With hybrid DFT (HSE06), we obtain for ordered LiMg0.5Zn0.5Sb (Pmc2_1) a net magnetization of 0.0 μ_B/atom.

With hybrid DFT (HSE06), we obtain for zinc-blende beryllium oxide a net magnetization of 0.0 μ_B/atom.

With DFT (r2SCAN), we obtain for ScVNi2P2 (P21/m) (remark: the magnetic order is undecided) a net magnetization of 0.3 μ_B/atom.

With hybrid DFT (HSE06), we obtain for Li2SnO3 (C2/m) a net magnetization of 0.0 μ_B/atom.

Calculations on CsRb2Cl3 (P-3m1) with DFT (r2SCAN) yield a net magnetization of 0.0 μ_B/atom.

With DFT (r2SCAN), we obtain for YRh3Zn2 (Cmmm) (remark: the magnetic order is undecided) a net magnetization of 0.1 μ_B/atom.

With DFT (r2SCAN), we obtain for tin monosulfide (R3) a net magnetization of 0.0 μ_B/atom.

With DFT (r2SCAN), we obtain for ZrCrB4 (Cmmm) a net magnetization of 0.0 μ_B/atom.